{"compound": "anatase TiO2 (101) surface without adsorbates", "system": "etch step *Ti + *OH + HBr(g) → *Ti-Br + H2O(g) (HBr turning OH into H2O; once the site has reacted with 1 HBr), computational cell spanning 1.16 nm² in the surface plane", "method": "RPBE//r²SCAN+rVV10", "remark": "not checked against measurements", "reactant adsorption energy (negative if bound) [eV]": -0.10, "net energy change from isolated reactants to isolated products [eV]": 0.11, "reaction energy before product desorption (relative to isolated reactants) [eV]": -0.09, "desorption energy of the gas-phase product [eV]": 0.19}
{"compound": "polar orthorhombic (Pca21) ZrO2 with Co on 3.12% of the cation sites and compensating vacancies on 1.56% of the O sites", "system": "stress-free, one quasi-random Zr31CoO63 cell, uniform polarization reversal through the tetragonal structure", "method": "DFT (PBEsol)", "remark": "not checked against measurements", "polarisation switching barrier [meV per formula unit]": 31.0, "energy difference between the reversed and initial states at fixed dopant positions [meV per formula unit]": 8.5, "P_s along c (ΔP/2) [μC cm⁻²]": 49.9}
{"compound": "amorphous InGaZnO4 of low density (5.53 g/cm³)", "system": "O atom (bonded to 2 In, 1 Ga and 1 Zn at 1.93 to 2.34 Å), defect-free, quenched sample 7", "method": "HSE06 on r²SCAN geometries", "remark": "such values missed their lab check; a learned potential made the glass", "¹⁷O quadrupole coupling constant (C_Q) [MHz]": 1.35}
{"compound": "non-crystalline In–Ga–Zn oxide with [In]:[Ga]:[Zn] = 10:1:1", "system": "In atom (bonded to 5 O; 2.86 Å from the defect) at an O vacancy (charge +2; the missing O was bonded to 3 In; nearest metals In at 2.4 Å, In at 2.6 Å, In at 2.9 Å, In at 2.9 Å and Zn at 3.2 Å)", "method": "DFT (r2SCAN)", "remark": "not checked against measurements; a learned potential made the glass; without the cell's charged background, about 0.2 eV higher per unit of positive charge; with the core hole its sign may differ", "initial-state In 1s binding energy relative to the average for indium in the defect-free film [eV]": 0.61, "change in the atom's initial-state In 1s binding energy on introducing the defect [eV]": 0.44}
{"compound": "gaseous [InCl3]2", "system": "name: indium trichloride dimer", "method": "r²SCAN-D4//ωB97X-D3(BJ)", "remark": "not checked against measurements", "vertical IP [eV]": 10.56, "adiabatic IE [eV]": 10.05, "electron affinity (vertical) [eV]": 1.59, "EA (adiabatic) [eV]": 2.87, "anion VDE [eV]": 4.40}
{"compound": "SiH2Cl adsorbed on Si-terminated CoSi2(111) precovered with 4.0 (Cp) per nm²", "system": "1.49 nm² of surface per periodic cell", "method": "r²SCAN+rVV10//rev-vdW-DF2", "remark": "the same calculation in rev-vdW-DF2 missed its lab check on clean surfaces; the surface itself rearranges; the clean surface's cell may differ in width", "ΔE_ads relative to the clean surface (positive = weaker adsorption) [eV]": 0.53}
{"compound": "amorphous HfO2 film surface with an areal OH density of 6.7/nm²", "system": "H2O adsorbed on a full inhibitor layer of acetylacetone (enol) (bound by Hacac + OH* → C5H7O2* + H2O; 3.3 per nm²), 1.19 nm² slab cell, gas phase at 10 Pa", "method": "transition-state theory on r²SCAN+rVV10", "remark": "this method missed its lab check on layers' densities and losses; one patch of a glass that a learned potential made", "log10(equilibrium coverage) of the molecularly adsorbed species at 250 °C, as a fraction of sites and with reactions neglected": -3.5}
{"compound": "the aqueous conversion of [TeO2(OH)]⁻ (trigonal pyramidal, singlet) to [TeO(OH)3]⁻ (seesaw, singlet)", "system": "balanced by liquid water", "method": "LC-ωPBE-D3(BJ)/SMD//B3LYP-D4 with no outer waters", "remark": "not checked against measurements", "change in standard Gibbs free energy at 25 °C [kJ/mol]": 14.6}
{"compound": "wurtzite GaN", "space_group": "No. 186", "system": "Fe_Ga–V_Ga pair, charge -2, spin 3, about C1 symmetry, nucleus: Ga with 4 N at 1.92 to 1.96 Å, 4.5 Å from the atom with the most spin", "method": "hybrid DFT (HSE06)", "⁶⁹Ga nuclear quadrupole coupling eQV_zz/h [MHz]": 13.7, "asymmetry parameter η": 0.20, "Voronoi spin population of the atom [electrons]": -0.004, "s contribution to the site's PAW-sphere spin magnetisation [electrons]": -0.006, "p-orbital spin population in the atom's PAW sphere [electrons]": -0.011, "d-projected spin magnetization within the atom's PAW sphere [electrons]": 0.009}
{"compound": "Σ29 (520)[001] symmetric tilt grain boundary in CsCl-type NiAl", "method": "DFT (r2SCAN)", "remark": "not checked against measurements", "ideal work of separation [J m-2]": 3.28}
{"compound": "gaseous ReCp(CO)2(SMe2)", "method": "PBE0-D3(BJ)", "min. d(Re-C) (central atom–ligand) [angstrom]": 1.890, "longest Re-C bond length, centre to ligand [angstrom]": 2.309, "interatomic distance between the central rhenium atom and the sulfur atom of the ligand [angstrom]": 2.356, "intrinsic atomic orbital (IAO) charge of the central Re atom [e]": 0.45, "q_Bader(Re), central atom [e]": 1.10}
{"compound": "bixbyite In2O3", "space_group": "No. 206", "system": "Bi_In defect, Wyckoff 24d, CN = 6 (O), d_avg = 2.19 Å", "method": "DFT (r2SCAN)", "net atomic charge of Bi from Bader analysis, defect charge state +2 [e]": 2.54, "net atomic charge of Bi from Bader analysis, defect charge state +1 [e]": 2.21, "net atomic charge of Bi from Bader analysis, defect charge state 0 [e]": 1.97}
{"compound": "bond scission of adsorbed CH3CH2C(O)CHCHC that gives CH3CHC(O)CHCHC* and H* on rhodium (211)", "method": "rev-vdW-DF2", "carbon-hydrogen distance in the activated complex (bond being broken) [angstrom]": 1.49, "abs(ν_imag) at the TS, rigid slab [cm^-1]": 797, "net Bader charge of the adsorbate at the transition state [e]": -0.77, "zero-point energy correction to the forward activation energy [eV]": -0.19}
{"compound": "monoclinic Ga2O3", "system": "P_O defect, 4i Wyckoff site, 3 Ga neighbours, mean distance 1.87 Å, chemical potentials set to the elemental phases", "method": "rev-vdW-DF2 with HSE06 band edges", "remark": "not checked against measurements", "midgap formation energy [eV]": 4.94, "q minimizing the formation energy E_f(q) at E_F = E_g/2 above the VBM [e]": 1}
{"compound": "Ge on Mo's site in free-standing monolayer 2H-MoSe2", "method": "hybrid DFT (HSE06)", "remark": "the spin is unsure; such sites, shapes and spins missed their lab check", "spin magnetic moment per supercell, charge state 0 [μ_B]": 2}
{"compound": "a-InZnO (In:Zn = 1:3)", "system": "54 Zn atoms, melt-quench model no. 4, without defects", "method": "r²SCAN with semicore states", "remark": "such values missed their lab check; a learned potential made the glass", "average absolute nuclear quadrupole coupling constant C_Q of ⁶⁷Zn across all sites [MHz]": 21.5, "magnitude of the ⁶⁷Zn quadrupole coupling constant C_Q averaged over the 45 atoms with 4 O nearest neighbors [MHz]": 21.4, "magnitude of the ⁶⁷Zn quadrupole coupling constant C_Q averaged over the 8 atoms with 5 O nearest neighbors [MHz]": 18.0}
{"compound": "clean (110) surface of tungsten", "system": "reaction Hf(NMe2)4 → C8H23HfN4* + H* (by C-H scission; Hf(NMe2)4 = tetrakis(dimethylamido)hafnium) at a full inhibitor layer of hexanethiol (bound by HexSH → C6H13S* + ½ H2; 6.1 per nm²), less one molecule per cell,, 1.48 nm² slab cell, gas phase at 10 Pa", "method": "transition-state theory on optB88-vdW//r²SCAN+rVV10", "remark": "not checked against measurements; from a constrained structure, not a true saddle; the inhibitors move aside, over an unknown barrier; the reference layer relaxed to a lower form; with estimated vibrations", "activation energy of the reaction from the adsorbed state, from the local Arrhenius slope at 250 °C [eV]": 6.14, "log10 of the rate constant from the adsorbed state in s⁻¹ at 250 °C": -50.7, "log10 of the reactive sticking coefficient at 250 °C": -61.0}
{"compound": "a-SiO2 on a-InGaZnO4", "system": "In atom (bonded to 5 O at 2.02 to 2.25 Å; 2.6 Å from the defect's centre; 1.0 Å into the amorphous InGaZnO4 from the interface) at an O vacancy with added H (charge +2; spin moment 1 μB; 1.4 Å into the amorphous InGaZnO4 from the interface) in a stack", "method": "HSE06 ΔSCF", "remark": "atoms' shifts narrowly missed their lab check; one small model of the interface; the mean of any spin-split line; includes a wider rearrangement of the stack; atoms move off their sites; the passivant doesn't stay bonded at the defect", "defect-induced shift in the In 3d binding energy of the same atom [eV]": 0.27}
{"compound": "lone Ru atom adsorbed on Cu(110) with both in-plane lattice constants expanded by 1.5%", "method": "RPBE", "remark": "the same calculation in r2SCAN+rVV10 missed its lab check on metal adatoms; the adatom is metastable, as it's lower once it enters or rearranges the surface", "adatom binding energy relative to the free atom (negative = bound) [eV]": -3.688}
{"compound": "L12 Al3Sc(111) / about 5 Å of melt-quenched TaN / L12 Al3Sc(111) junction", "system": "energy minimum of 3 small configurations, bottom-up stacking, close-packed rows parallel, lead orientations aligned", "method": "DFT (r2SCAN)", "remark": "a learned potential made the glass; the film has reacted with the leads", "average Bader charge of Ta atoms in the interlayer [e]": 1.19, "average Bader charge of N atoms in the interlayer [e]": -1.95}
{"compound": "gas-phase reaction WOF4(PH3) → WOF4 + PH3", "method": "r²SCAN-D4//PBE0-D3(BJ)", "remark": "this method missed its lab check", "bond dissociation enthalpy, ΔH_298 [kJ/mol]": 42.5}
{"compound": "unimolecular gas-phase decomposition of Ir(NO) to Ir + NO", "method": "B2GP-PLYP-D3(BJ)//ωB97X-D3(BJ)", "remark": "not checked against measurements; includes a large, rough spin-orbit shift", "0 K bond dissociation energy [eV]": 3.40}
{"compound": "rutile TiO2 with 1 Be for Ti and 2 F for O in 16 formula units", "system": "lowest arrangement found, stress-free, space group P1, the ideal rutile cell's axes a ≤ b", "method": "DFT (PBEsol)", "remark": "the same calculation in r2SCAN+rVV10 missed its lab check; the rutile cell is partly reconstructed; the rutile cell can't hold a distortion that may lower it; undoped rutile TiO2 comes out much too soft", "soft-mode frequency ω_s in the a direction [cm^-1]": 72, "frequency of the b-polarised soft phonon [cm^-1]": 85, "soft-mode frequency along the c axis [cm^-1]": 79, "soft-mode share of the a-axis lattice permittivity": 0.27, "soft-mode dielectric strength normalised to the sum over all polar phonons (E ∥ b)": 0.28, "soft-mode fraction of the ionic dielectric constant along c": 0.23}
{"compound": "an O vacancy in amorphous In-Ga-Zn oxide (In:Ga:Zn = 1:3:6)", "system": "154-atom sample no. 7", "method": "HSE06 + transition-state theory with r²SCAN prefactors", "remark": "a learned potential made the glass; not checked against measurements", "base-10 logarithm of the defect diffusivity in cm²/s at 100 °C, Fermi energy at the conduction band edge, with trapping at charge 0": -32.6, "base-10 logarithm of the defect diffusivity in cm²/s at 200 °C, Fermi energy at the conduction band edge, with trapping at charge 0": -26.1, "base-10 logarithm of the defect diffusivity in cm²/s at 300 °C, Fermi energy at the conduction band edge, with trapping at charge 0": -21.9, "base-10 logarithm of the defect diffusivity in cm²/s at 400 °C, Fermi energy at the conduction band edge, with trapping at charge 0": -18.9}